Calculated properties

[HSE] AgCu2SnSe4 [I-42m], Mn substituting for Sn, 1 in 4: net spin moment of the cell = 0.342 μB, largest spin moment on one atom = 4.167 μB
[HSE] Nb5Co4Ru2Pt [Imm2]: density of states within about 0.4 eV of the Fermi level = 0.604 states/eV per atom
[HSE] rhombohedral Zn₆SSe₅ [R3]: calculated widest gap near the Fermi level = 2.492 eV, calculated gap between filled and empty levels = 2.492 eV
[r²SCAN] wolframite-type NiMoO₄ [P2/c], Cd substitutional on Ni (Cd_Ni), 1 in 4 (remark: not the ground state): net spin moment of the cell = 6 μB, largest spin moment on one atom = 1.669 μB
[GGA-PBEsol] (010) monoclinic Ga₃Al₂N₂P₃ surface [Cm], 7.1 Å film: calculated band gap = 1.67 eV
[LAK] (100) monoclinic Ge₂Si₃ surface [C2/c], 8.7 Å film, hydrogen-capped: calculated smallest direct gap = 2.411 eV
[HSE06+D3] rhombohedral ZnPS₃ [R-3], 2D sheet, 4 layers: mean distance to the nearest neighbour = 2.125 Å, height between the outermost atoms = 23.04 Å, mean spacing of the layers = 6.611 Å
[r²SCAN] (100) tetragonal NbSe₄ surface [P4/mcc], 11.8 Å film: density of states within about 0.2 eV of the Fermi level = 0.392 states/eV per atom
[DFT-LDA] NaIn2I3 [Immm], (001) surface, 14.3 Å film: surface energy = 0.24 J/m²
[TM] tetragonal Bi₂O₂Te [I4/mmm], In substitutional on Bi (In_Bi), 10% In: calculated gap between filled and empty levels = 0.109 eV
[GGA-PBEsol] In₂S₃, 2D sheet: calculated widest gap near the Fermi level = 1.886 eV, calculated gap between filled and empty levels = 1.886 eV
[optB88-vdW] BaPd2Au [R-3m], (10-10) surface, 5.3 Å film (remark: doubtful): work function = 3.62 eV